{"compound": "triclinic Co5Fe2", "space_group": "P-1, #2", "method": "r2SCAN", "plasma frequency [eV]": 7.12, "square root of the mean-square Fermi velocity [×10⁵ m/s]": 5.34, "figure of merit ρ0λ [×10⁻¹⁶ Ω m²]": 7.09, "plasma frequency along the direction where it is lowest [eV]": 6.81, "max. plasma freq. [eV]": 7.64, "product of resistivity and electron mean free path along the most favourable axis [×10⁻¹⁶ Ω m²]": 5.97}
{"compound": "tetragonal V2CoK2O7", "space_group": "P-42_1m, #113", "method": "r2SCAN+U shifted to the HSE06 gap", "long-wavelength refractive index": 1.85, "electronic part of the relative permittivity (εel)": 3.41, "RI at 589 nm": 1.91, "Δn(λ → ∞)": 0.014, "birefringence at 589 nm": 0.038, "Abbe number (νd)": 18}
{"compound": "triclinic Co2Mn3CrP6O24", "space_group": "P1, #1", "method": "r2SCAN+U", "ΔE_hull [meV/atom]": 24, "crystal density [g/cc]": 3.58}
{"compound": "orthorhombic PaCuRbTe3", "space_group": "Cmcm, #63", "method": "r2SCAN+rVV10", "effective mass of electrons [m₀]": 6.60}
{"compound": "tetragonal Ga2Cu2Mn4N", "space_group": "P4/mmm, #123", "method": "r2SCAN", "occupation n_4p per Ga atom": 2.8, "centre of gravity of the occupied Ga 4p states with respect to the Fermi energy [eV]": -3.45, "occupation n_2p per N atom": 4.4, "centre of gravity of the occupied N 2p states with respect to the Fermi energy [eV]": -6.18}
{"compound": "tetragonal Ga4Ta2Hf", "space_group": "I4/mmm, #139", "method": "r2SCAN", "average Bader volume of Hf [Å^3]": 15.9, "average Bader volume of Ta [Å^3]": 16.2, "average Bader volume of Ga [Å^3]": 17.3}
{"compound": "monoclinic CoHoB5O10", "space_group": "P2_1/c, #14", "method": "r2SCAN+U", "elastic constant C46 [GPa]": -16.5}
{"compound": "monoclinic Ga2Ag4Y3", "space_group": "C2/m, #12", "method": "r2SCAN", "rigidity modulus [GPa]": 34.2, "elastic modulus [GPa]": 89.5, "Poisson ratio (ν)": 0.31, "crystal density [g/cc]": 7.20, "B [GPa]": 73.7, "elastic anisotropy index Aᵁ": 0.27}